compound & space group & case & functional & remark & result \\
\hline
BH2N(CH3)2(a) → N(CH3)2(a) + BH2(a) on the molybdenum (111) surface & - & - & optB88-vdW//rev-vdW-DF2 & the same calculation in rev-vdW-DF2 missed its lab check & activation energy from the adsorbed reactant 0.55 eV; TS energy vs. gas-phase reactant -1.24 eV \\
4H-SiC & - & hydrogen–chlorine complex (H(i)–Cl(C)), 4H polytype, charge 0, Cs symmetry, local vibrational mode: the 3rd highest of 3, a bend or wag of H across its bond to Si & r²SCAN & - & deuterium isotopic shift Δν in the harmonic approximation (D substituted for the defect H) -363.5 cm-1; harmonic frequency ratio r = ω(H)/ω(D) for deuterium substitution of the defect's hydrogen 1.348 \\
gaseous BBrI⁺ & - & singlet, cation of: bromoiodoboron & ωB97X-D3(BJ) & - & harmonic wave number ν̃ of vibration 1 of 4 in order of increasing energy 257 cm-1; harmonic wave number ν̃ of vibration 2 of 4 in order of increasing energy 258 cm-1; harmonic wave number ν̃ of vibration 3 of 4 in order of increasing energy 284 cm-1; harmonic wave number ν̃ of vibration 4 of 4 in order of increasing energy 1205 cm-1 \\
a-InGaZnO4 model prepared by cooling at 270 K/ps & - & O atom (of a hydroxyl; neighbours Zn at 2.04 Å (which has 6 O), Zn at 2.06 Å (4 O), In at 2.24 Å (6 O); H at 0.975 Å; 0.98 Å from the defect) at interstitial H (charge +1; as a hydroxyl; nearest metals Zn at 2.4 Å, Zn at 2.5 Å, Ga at 2.6 Å, In at 2.8 Å and Zn at 2.8 Å) & r²SCAN & not checked against measurements; a learned potential made the glass; includes a lasting rearrangement of the glass; without the cell's charged background, about 0.2 eV higher per unit of positive charge; with the core hole its sign may differ & ΔEB(O 1s, initial state) with respect to the pristine-film O average 1.06 eV; change in the atom's initial-state O 1s binding energy on introducing the defect 0.95 eV \\
monoclinic HfO2 & - & vacancy–niobium complex (V(O)–Nb(Hf)), 4-fold Hf-coordinated O site, mean distance 2.20 Å, total magnetic moment 1 μB for q = 0 and 2 μB for q = -1 & DD-r2SCAN & the host also self-traps holes; such values missed their lab check & vertical optical emission energy, defect to valence band, charge -1 before capture 4.15 eV; vertical photoionisation energy for hole release from charge state 0 5.80 eV \\
vacant O site near the boundary between non-crystalline Al2O3 and non-crystalline InGaZnO4 & - & at a depth of 0.6 Å in amorphous Al2O3 from interface 1 & HSE06 & one site in one model; one charge is only metastable; a lower structure may be missing; this method missed its lab check & ε(+2/0) − E_VBM, a-InGaZnO4 4.33 eV \\
amorphous multicomponent oxide with In, Ga and Zn cations in a mole ratio of 1:3:2 & - & O atom (neighbours Ga at 1.81 Å (which has 4 O), Ga at 1.81 Å (3 O), Zn at 1.97 Å (4 O); 3.06 Å from the defect) at an O vacancy holding one H (charge 0; as H on metal; the missing O was bonded to 2 Ga and 1 Zn; nearest metals Ga at 1.8 Å, Ga at 1.9 Å, Zn at 2.6 Å, Ga at 3.5 Å and Zn at 3.6 Å) & LAK on r2SCAN geometries & a learned potential made the glass; this form is never the stable one in HSE06 & local s spin magnetization inside the PAW sphere 0.008 electrons; p-projected spin density integrated over the atomic PAW sphere 0.063 electrons \\
amorphous multicomponent oxide with In, Ga and Zn cations in a mole ratio of 1:2:1 & - & hydroxyl's O at an O vacancy holding two H (charge +2) & r²SCAN & such values missed their lab check; a learned potential made the glass; some sites include a lasting rearrangement of the glass & mean absolute ¹⁷O NQCC (C_Q) of 4 oxygen sites 6.09 MHz; smallest magnitude of C_Q = e²qQ/h for ¹⁷O among 4 sites 5.33 MHz; highest absolute value of C_Q(¹⁷O) across 4 sites 6.78 MHz; ¹⁷O C_Q magnitude std. dev. (1σ, 4 sites) 0.59 MHz \\
wurtzite AlN & P63mc & Ce on Al's site & r2SCAN with HSE06 band edges & such peaks were too low in GaN; not checked against measurements & luminescence band maximum for radiative capture of a hole by the defect with charge 0 2.37 eV \\
bond-breaking step that turns adsorbed NH2 into adsorbed NH plus hydrogen adatom on Hf/N-terminated HfN(100) & - & - & r2SCAN+rVV10//rev-vdW-DF2 & the same calculation in rev-vdW-DF2 missed its lab check; the program warned about an electronic state & activation energy from the adsorbed reactant 1.88 eV \\
PtTl2 & I4/mcm & r2SCAN structure & r2SCAN + SOC & - & ρ₀λ product along a (constant mean free path approximation) 16.2 ×10⁻¹⁶ Ω m²; resistivity–mean free path product for transport along c, constant-λ approximation 23.2 ×10⁻¹⁶ Ω m²; ρλ product (constant mean free path, from the direction-averaged conductivity) 18.0 ×10⁻¹⁶ Ω m² \\
bare W(110) slab & - & HfI4 adsorbed on a full inhibitor layer of trimethoxy(propyl)silane (bound by Si(nPr)(OMe)3 → SiC5H13O2* + CH2O* + ½ H2; 2.0 per nm²), 1.48 nm² periodic slab model & r2SCAN+rVV10 & - & shortest distance from the molecule's I to an inhibitor's H 3.06 Å; height of the precursor's Hf relative to the undisturbed layer's topmost non-H atom 1.1 Å; net QTAIM (Bader) charge of the adsorbed species -0.11 e \\
rutile TiO2 supercell (16 formula units) containing 1 oxygen vacancy and 2 Al substituting for Ti & - & lowest arrangement found, (110) film strained 50% of the way to the lattice of SnO2, space group Cm, the ideal rutile cell's axes a ≤ b, single domain at 0 K and fixed strain & LDA & the same calculation in r2SCAN+rVV10 missed its lab check; the rutile cell can't hold a distortion that may lower it; for one orientation of the dopants; the cell is polar, so this may be a frozen ferroelectric's response; r2SCAN+rVV10 missed a lab check of how strain shifts anatase's soft mode; undoped rutile TiO2 comes out much too soft & change in out-of-plane polarization from 0 to 1 MV/cm, for the softer sign of the field 3.59 μC/cm2; capacitive energy density at 1 MV/cm (E ⊥ film plane, softer bias direction) 1.79 J/cm³ \\
(110) surface of anatase (I41/amd) TiO2 & - & bare, lowest termination found & r2SCAN+rVV10 & not checked against measurements & surface energy 1.52 J/m² \\
gas-phase reaction Al(C2H5)Cl2 → Al(C2H5)Cl + Cl & - & - & a collision-limit estimate on PBE0-D3(BJ) with Lindemann falloff & not checked against measurements & log10(k_max / s⁻¹) at 300 °C in 100 Pa N2, with k_max an upper bound on the rate constant -26.8 \\
non-crystalline Al2O3 with 7.2 surface OH groups per square nanometer & - & inhibitor layer of butyl(dimethylamino)dimethylsilane (bound by SiMe2(nBu)(NMe2) + H* → SiC6H15* + C2H7N), 1.11 nm² periodic slab model & rev-vdW-DF2//r2SCAN+rVV10 & r2SCAN+rVV10 missed its lab check on layers' densities and losses; one patch of a glass that a learned potential made; the slab has a lower form & coverage at saturation, defined by site exhaustion or by further molecules gaining over 0.5 eV less than the first 2.7 molecules per nm² \\
otherwise H-covered Si(111) & - & band of the Si-Ge stretch of GeH3 bonded to Si (mixed with the motion of the slab's own bonds; one mode per cell) at the reacting site after the step GeH4(g) → GeH3* + H* (at two neighbouring top atoms (bare Si and bare Si)), 1.2 nm² cell & rev-vdW-DF2 & the product may have lower forms & avg. bond length (stretching bonds) 2.394 Å \\
hydrogen–oxygen neutral-atom pair in isolation & - & lowest state found, impact parameter b = 0, vs. Ecm & scalar-relativistic LDA & not checked against measurements & r_min(E = 1 eV) 0.647 Å; r_min(E = 3 eV) 0.616 Å; r_min(E = 10 eV) 0.542 Å; r_min(E = 30 eV) 0.4357 Å; r_min(E = 100 eV) 0.2949 Å; r_min(E = 300 eV) 0.1718 Å \\
single cobalt adatom on a pseudomorphic nickel monolayer on cobalt (0001) & - & - & transition-state theory on RPBE & not checked against measurements; the added element's arrangement is assumed; only a scale, as the barrier is under 3 kT & adatom hop rate per path along the easy diffusion direction at 250 °C 2.7e+11 s⁻¹; adatom hop rate per path along the easy diffusion direction at 400 °C 4.5e+11 s⁻¹ \\
bare Ru(0001) slab & - & RuO4 adsorbed on a full inhibitor layer of acetylacetone (enol) (bound by Hacac → C5H7O2* + ½ H2; 2.5 per nm²), less one molecule per cell,, 1.57 nm² surface unit cell, gas-phase pressure of 10 Pa & transition-state theory on rev-vdW-DF2//r2SCAN+rVV10 & not checked against measurements; with estimated vibrations & lg θeq for molecular adsorption at 250 °C, with no reactions considered 0.0 \\
Si3N4 (amorphous, 4.3 NH2 + 4.3 NH per nm²) & - & C atom (bonded to 3 H and N; C-N 1.48 Å; one of 7 alike) of intact adsorbed Hf(NMe2)4, adsorbed at an areal density of 0.86/nm² & HSE06 ΔSCF on r2SCAN+rVV10 geometries & not checked against measurements; one small patch, and a learned potential made the glass; the surface is metastable, as it has a lower form; a bond of the surface opens & C 1s core-electron binding energy shift (ΔCEBE) relative to C coordinated by 3 H and one N in the free TDMAH molecule -1.09 eV \\
TiN(111) with a full monolayer of O at the next-layer N lattice sites and 1/3 ML H bonded to O & - & reaction O-H* + MoOF4 → O-MoF4(OH)*, 0.93 nm² surface unit cell, gas-phase pressure of 10 Pa & transition-state theory on rev-vdW-DF2//r2SCAN+rVV10 & this method missed its lab check on sticking probabilities; crowded by its periodic images; the adsorbed molecule is an ion; the product can fall back, so it assumes a further step that takes 1 s & log10 of net reaction events per site per second at 150 °C, disregarding competing reactions -5.1; log10 of net reaction events per site per second at 250 °C, disregarding competing reactions -4.7; log10 of net reaction events per site per second at 350 °C, disregarding competing reactions -6.0; log10 of net reaction events per site per second at 450 °C, disregarding competing reactions -7.0 \\
RhCl3 + NH3 + H2 thermal ALD of Rh on an Rh(111) substrate, reactants dosed in the order listed & - & doses: 10 Pa for 2 s then 100 Pa for 10 s then 100 Pa for 10 s, with 5 s purges & a mean-field microkinetic model on optB88-vdW//rev-vdW-DF2 (worse than guessing on published processes) & this model missed its lab check & lower bound of the atomic layer deposition temperature window, scanned over 50–400 °C 100 °C; ALD window upper limit (scan range 50–400 °C) 275 °C \\
single interstitial Al atom in a-SiBCN:H with 8% H & - & charge state q = +1, arithmetic mean over cells & r²SCAN & not checked against measurements; the glass is a bond-switching model; the guest binds to a flaw of the glass in some cells; a lower path may be missing & migration energy barrier to a distance of 10 Å, referenced to the lowest site 5.10 eV \\
LuNiC2 & Amm2, #38 & - & r2SCAN + SOC & not checked against measurements; the lattice has imaginary phonons at 295 K in one or more functionals & Sharvin conductance per unit area through the (001) plane 0.172 ×10¹⁵ S/m²; Sharvin conductance per unit area through the (100) plane 0.584 ×10¹⁵ S/m²; Sharvin conductance per unit area through the (010) plane 0.265 ×10¹⁵ S/m²; Sharvin conductance per unit area through the (110) plane 0.469 ×10¹⁵ S/m²; Sharvin conductance per unit area through the (101) plane 0.510 ×10¹⁵ S/m²; Sharvin conductance per unit area through the (011) plane 0.236 ×10¹⁵ S/m² \\
a single Cu adatom at a close-packed step, with Ru in every second site of its edge, of Cu(100) & - & - & transition-state theory on RPBE with PBEsol's prefactor & the same calculation in r2SCAN+rVV10 missed its lab check on barriers; the added element's arrangement is assumed & downhill hop rate across the step edge, per path, 25 °C 840 s⁻¹; downhill hop rate across the step edge, per path, 100 °C 73000 s⁻¹; downhill hop rate across the step edge, per path, 250 °C 1.2e+07 s⁻¹; downhill hop rate across the step edge, per path, 400 °C 2e+08 s⁻¹ \\
vanadium–zirconium neutral-atom pair in isolation & - & lowest electronic state identified & scalar-relativistic r2SCAN & - & HOMO energy at 1.2 Å -3.36 eV; HOMO energy at 1.3 Å -2.72 eV; HOMO energy at 1.4 Å -2.30 eV; HOMO energy at 1.5 Å -2.76 eV; HOMO energy at 1.6 Å -3.18 eV; HOMO energy at 1.8 Å -3.54 eV \\
individual Y atom on a free-standing 1H-MoS2 membrane with a defect cut from its upper face by removing one Mo and three S atoms bonded to it & - & TS for passing through the sheet & r2SCAN+rVV10 & - & vertical displacement from the sheet midplane, upward positive 0.41 Å; QTAIM charge of Y 1.73 e; site-projected moment of Y (Hirshfeld scheme) 0.33 μB; total spin magnetic moment 3 μB; d_min(Y–S) 2.51 Å; d_min(Y–Mo) 3.16 Å \\
HF-mediated splitting of the Zr–O bond in the Zr(OH)3-OSi(OH)3 cluster model of zirconium silicate in aqueous media & - & 3 added explicit waters, c(etchant) = 1 mol/L, via initial addition of the new group to the metal & LC-ωPBE-D3(BJ)/SMD//B3LYP-D4 & this method missed its lab check; includes the metal's uptake of water; the metal may hold too few waters; forms with a further bridge, which can be much lower, were left out & G(product complex) − G(separated reactants) at 25 °C -52.8 kJ/mol \\
amorphous multicomponent oxide with In, Ga and Zn cations in a mole ratio of 5:1:6 & - & hydroxyl's O at interstitial H (charge +1) & LAK on r2SCAN geometries & such values missed their lab check; a learned potential made the glass; some sites include a lasting rearrangement of the glass & mean absolute ¹⁷O NQCC (C_Q) of 16 oxygen sites 5.78 MHz; smallest magnitude of C_Q = e²qQ/h for ¹⁷O among 16 sites 3.61 MHz; highest absolute value of C_Q(¹⁷O) across 16 sites 7.37 MHz; ¹⁷O C_Q magnitude std. dev. (1σ, 16 sites) 1.24 MHz; ¹⁷O C_Q magnitude (mean of the 8 sites with 2 In and 1 Zn neighbors) 5.71 MHz; ¹⁷O C_Q magnitude (mean of the 5 sites with 1 In and 2 Zn neighbors) 5.43 MHz \\
added K atom in a-Al2O3 & - & +1 charge state, Fermi level at the middle of the gap, averaged over supercells using the most stable site in each & r²SCAN & not checked against measurements; a learned potential made the glass; the glass settled further in some cells & solution energy relative to bulk K -1.21 eV; solution energy relative to an isolated K atom -2.06 eV \\
the gas-phase reaction TiCl4(SMe2) → TiCl4 + Me2S & - & - & a collision-limit estimate on CCSD(T)//PBE0-D3(BJ) & not checked against measurements & log10 of an upper bound on the high-pressure rate constant in s⁻¹ at 200 °C 12.4 \\